Computed values

With HSE12, we obtain for Pd3Zn (Pm-3m) (+0.75% biaxial strain in the (001) plane) a calculated band gap of 0.0 eV.
With DFT (r2SCAN), we obtain for hexagonal ZnNb₂C (P6₃/mmc, No. 194) (+1% equibiaxial strain in (10-10)) a lattice constant c of 13.77 Å, a density of 7.432 g/cm³, a mean distance to the nearest neighbour of 2.349 Å, a shortest distance from C to its first shell of neighbours of 2.173 Å, a longest distance from C to its first shell of neighbours of 2.184 Å and a strain normal to the (10-10) plane of -0.766 %.